HSE gives monoclinic ordered Mg0.25Cd0.25Hg0.5S (Pm) a mean electron effective mass of 0.16 m_e. HSE gives tetragonal LaAg2Si2 (I4/mmm) a formation energy of -0.50 eV/atom.